{"compound": "PdCuGa", "system": "thin film exposing the (100) face, about 8 Å thick, with Pt for the outermost Cu", "method": "r2SCAN", "work function Φ [eV]": 4.76}
{"compound": "Nb2CoIr", "space_group": "Pmn2_1, #31", "method": "MACE-MPA-0 (machine-learned potential)", "remark": "doubtful: it relaxed to a cell whose proportions differ from the given one's by over 8%", "formation energy per atom [eV atom⁻¹]": -0.28}
{"compound": "MnAg2Au6Cu2", "space_group": "C2/m, #12", "method": "PBEsol+DMFT", "max. long-lived d moment (PM state) [Bohr magnetons]": 3.848, "largest equal-time local magnetic moment of any d shell [Bohr magnetons]": 3.933}
{"compound": "inverse Heusler Mn2CoGe(110)", "system": "4.0 Å film", "method": "PBEsol", "remark": "doubtful: the run may have ended in a false, metastable or unconverged electronic or spin state", "net magnetic moment μ [μB per atom]": 2.00}
{"compound": "PbFCl-type europium oxychloride", "system": "H_O center, 1 in 8", "method": "r2SCAN", "substitution energy E_sub [eV]": 2.09}
{"compound": "AgCd2InS4", "space_group": "I-42m, #121", "system": "Ti_In center, 1 in 5", "method": "HSE06", "remark": "doubtful: it includes the strain energy of another functional's geometry", "substitution energy E_sub [eV]": -1.50}
{"compound": "Cs2SrCdCl6", "space_group": "Fm-3m, #225", "system": "Sr_i^{×} center, 30-atom cell, from the pure elements", "method": "PBEsol", "E_form [eV]": 1.99}
{"compound": "Y2ScIn2(100)", "space_group": "P4/mbm, #127", "system": "3.9 Å film", "method": "BEEF-vdW", "density of states within about 0.2 eV of the Fermi energy [states/eV per atom]": 2.057}
{"compound": "Ta2Nb3Te4", "space_group": "Cm", "method": "PBEsol", "formation energy per atom [eV atom⁻¹]": -0.32}
{"compound": "Sn4AsSeS2", "space_group": "P2/m, #10", "system": "As_Se^{×} center, 32-atom cell", "method": "PBEsol", "density of states within about 0.4 eV of the Fermi energy [states/eV per atom]": 0.418}
{"compound": "cementite-type Cr3C(010)", "system": "16.5 Å film", "method": "r2SCAN", "average nearest-neighbour interatomic distance [Å]": 2.008, "vertical distance between the film's topmost and bottommost nuclei [Å]": 15.24, "min. internuclear distance [Å]": 1.936}
{"compound": "Sr2AuZn3", "space_group": "Fmmm, #69", "method": "r2SCAN", "cell length a [Å]": 8.498, "unit cell dimension b [Å]": 9.034, "c-axis lattice parameter [Å]": 15.62}
{"compound": "LaIrAl2(11-20)", "space_group": "R3m, #160", "system": "6.5 Å film", "method": "HISS+SOC", "work function Φ [eV]": 3.80}
{"compound": "CdZn4S2Te3", "space_group": "Cm, #8", "system": "V_Zn^{×} center (site 1 of 4), 30-atom cell, from the pure elements", "method": "MS-B86bl", "remark": "doubtful: it includes the strain energy of another functional's geometry", "E_form [eV]": 2.26}
{"compound": "Ge2Si13As", "space_group": "P1, #1", "system": "middle pair", "method": "HSE06", "computed widest DOS gap near the Fermi level EF [eV]": 0.711, "computed E_LUMO − E_HOMO [eV]": 0.000}
{"compound": "Zr4C2SiSn", "space_group": "P-6m2, #187", "system": "V_C^{×} center, 32-atom cell", "method": "vdW-DF3-opt2", "density of states within about 0.4 eV of the Fermi energy [states/eV per atom]": 0.461}
{"compound": "SrPt4Ge12", "space_group": "Im-3, #204", "system": "Si_Ge center, 1 in 24", "method": "r2SCAN+SOC", "remark": "doubtful: it includes the strain energy of another functional's geometry", "substitution energy E_sub [eV]": -0.05}
{"compound": "Sr2Ca(110)", "space_group": "I4/mmm, #139", "system": "11.6 Å film", "method": "PBEsol", "density of states within about 0.2 eV of the Fermi energy [states/eV per atom]": 1.248}
{"compound": "Ca2Zn3", "space_group": "Immm", "system": "(100) surface, 8.8 Å film", "method": "BEEF-vdW", "remark": "doubtful: it includes the strain energy of another functional's geometry", "γ_surf [J m⁻²]": 0.75}
{"compound": "plutonium(110)", "space_group": "Fddd, #70", "system": "10.3 Å film", "method": "r2SCAN+SOC", "density of states within about 0.2 eV of the Fermi energy [states/eV per atom]": 2.061}
{"compound": "InPS2Se2(100)", "space_group": "C2, #5", "system": "11.8 Å film", "method": "HSE12s", "computed electronic band gap [eV]": 2.46}
{"compound": "O1-nickel dioxide", "system": "B_O center, 1 in 18", "method": "HLE16", "optical reflectance for 589 nm light [%]": 48.78, "n(589 nm)": 3.691, "imaginary refractive index (589 nm)": 2.611, "n(193 nm)": 0.700, "imaginary refractive index (193 nm)": 1.618}
{"compound": "LaYAgZn", "space_group": "P4mm", "method": "PBEsol", "density of states within about 0.4 eV of the Fermi energy [states/eV per atom]": 0.929}
{"compound": "Mg3RhAg", "space_group": "Cmcm, #63", "system": "C_i^{×} center, 30-atom cell", "method": "SCAN+rVV10", "density of states within about 0.4 eV of the Fermi energy [states/eV per atom]": 0.378}
{"compound": "In3GaAl2N6", "space_group": "R3, #146", "system": "Si_Ga center, 1 in 4", "method": "r2SCAN", "cell length a [Å]": 5.740, "c-axis lattice parameter [Å]": 16.47, "average nearest-neighbor distance at the 4-coordinate dopant site [Å]": 1.820, "volumetric strain based on volume per atom [%]": -0.309}
{"compound": "ZrTiSn", "space_group": "P4/nmm, #129", "method": "OFR2", "density of states within about 0.4 eV of the Fermi energy [states/eV per atom]": 0.933}
{"compound": "SrAl12", "space_group": "I4/mmm, #139", "system": "V_Al^{×} center (site 3 of 3), 52-atom cell", "method": "HISS", "density of states within about 0.4 eV of the Fermi energy [states/eV per atom]": 0.346}
{"compound": "LiFeAl2O6(010)", "space_group": "C2/m, #12", "system": "8.4 Å film", "method": "HSE06", "remark": "not the ground state", "VBM depth below vacuum [eV]": 7.48}
{"compound": "Au5Cu6Zn", "space_group": "Immm", "system": "(001) surface, 5.9 Å film", "method": "vdW-DF2", "remark": "doubtful: it includes the strain energy of another functional's geometry", "γ_surf [J m⁻²]": 0.59}
{"compound": "Zr7C2N5", "space_group": "P-1, #2", "system": "P_N center (site 1 of 3), 1 in 10", "method": "LDA", "density of states within about 0.4 eV of the Fermi energy [states/eV per atom]": 0.305}
{"compound": "SrLuCuSe3", "space_group": "Cmcm, #63", "system": "P_Se center (5-fold site), 1 in 18", "method": "HSE06", "remark": "doubtful: the run may have ended in a false, metastable or unconverged electronic or spin state", "computed widest DOS gap near the Fermi level EF [eV]": 1.780, "computed E_LUMO − E_HOMO [eV]": 0.000}
{"compound": "K2ScRuO6", "space_group": "Fm-3m, #225", "system": "Sr_K center, 1 in 8", "method": "HSE06", "remark": "doubtful: it includes the strain energy of another functional's geometry", "substitution energy E_sub [eV]": -4.28}